Computed values

crystal	system	theory	remark	solute segregation energy, referenced to a substitutional site in bulk NiSi (negative values favour segregation) [eV]
Al on the Ni site at the Pnma NiSi(010)/Ta-terminated WC-type TaN(0001) coincidence interface	substituting for Ni 1.3 Å from the interface plane, one solute atom per 1.42 nm², matched at 5:19 surface cells, rotated by 7.4°, TaN strained by 3.5% and -3%	r2SCAN	not checked against measurements; an idealized interface, with no sites tried inside the TaN	-1.35